DFT results

NiAl in Pm-3m, K on Ni's site / PBEsol on r2SCAN geometries (remark: not checked against measurements; may not be converged with the cell's size) / heat of solution of potassium (references: bulk K and bulk Ni): 6.58 eV
Ta in P42/mnm, Rh_i center / RPBE on r2SCAN geometries (remark: not checked against measurements) / dissolution energy of Rh, referenced to bulk Rh: 1.68 eV